DFT results

intermetallic IrMn (space group P4/mmm), (1 1 0)-oriented surface, slab thickness = 3.7 Å by MACE-MPA-0 (machine-learned potential) → surface formation energy 2.34 J m-2
Pb2SSe (space group Pmn2_1), (1 0 0)-oriented surface, slab thickness = 8.6 Å by PET-OMAD-S (machine-learned potential) (remark: doubtful) → surface formation energy 0.33 J m-2
rock-salt SnP (space group Fm-3m), (001) surface, 16.8 Å film by DFT (PBE) (remark: doubtful) → surface formation energy 0.45 J m-2
Si5C3Ge2 (space group C2), (1 0 0)-oriented surface, slab thickness = 3.8 Å by DFT (PBE) (remark: doubtful: it includes the strain energy of another functional's geometry) → surface formation energy 1.45 J m-2
Hf3CN2 (space group I4/mmm), (1 1 0)-oriented surface, slab thickness = 9.2 Å by DFT (PBE) → surface formation energy 1.49 J m-2
SrAgCoAs2 (space group P4/nmm), (100) surface, 8.7 Å film by PET-OMat-S (machine-learned potential) → surface formation energy 0.73 J m-2
L10 NiCu (space group P4/mmm), (101) surface, 6.0 Å film by PET-MAD-S 1.6 (machine-learned potential) → surface formation energy 1.97 J m-2
V2STe2 (space group P-6m2), (11-20)-oriented surface, slab thickness = 5.6 Å by MACE-MPA-0 (machine-learned potential) → surface formation energy 0.35 J m-2